Calculated properties

a-InGaZnO4 (cooling rate 3 K/ps), O atom (bonded to 3 In; 3.73 Å from the defect) at interstitial H (charge -1; as H on metal; nearest metals In at 1.8 Å, Zn at 1.9 Å, Zn at 2.1 Å, Zn at 2.3 Å and In at 3.2 Å)
functional: LAK on r2SCAN geometries
remark: such values missed their lab check; a learned potential made the glass; usually not the lowest form at this charge; includes a lasting rearrangement of the glass; the sign means little, as η is near 1
¹⁷O quadrupolar coupling constant C_Q: -1.59 MHz